{"compound": "CH₂CC* → CH₂* + C2* on the N-terminated ε-TaN(101̄1) surface", "method": "optB88-vdW//rev-vdW-DF2", "remark": "not checked against measurements", "ΔEr (each adsorbed species calculated separately) [eV]": 0.00}
{"compound": "CH₂C(CH)O(a) → CH₂C(C)O(a) + H(a) on the Ru(0001) facet", "method": "optB88-vdW//rev-vdW-DF2", "remark": "not checked against measurements", "ΔEr (each adsorbed species calculated separately) [eV]": -0.23}
{"compound": "reaction Ti(CH3CH(CH3)OH)(CH3CH(CH3)O)2(NH2)* → Ti(CH3CH(CH3)O)2(NH2)* + CH3CH(CH3)OH* on N/Ti-terminated TiN(100)", "method": "rev-vdW-DF2", "remark": "this method puts whole depositions too far uphill", "ΔEr (each adsorbed species calculated separately) [eV]": 0.41}
{"compound": "a-SiO₂ (4.1 OH/nm²)", "system": "reaction GeH4 → GeH3* + H* (with the H going to the surface's O, opening one of the surface's Si-O bonds), 1.45 nm² supercell", "method": "r2SCAN+rVV10", "remark": "not checked against measurements; one patch of a glass that a learned potential made; the reference surface relaxed to a lower form; the slab has a lower form", "reaction energy from the separated reactants to the adsorbed products [eV]": 0.47}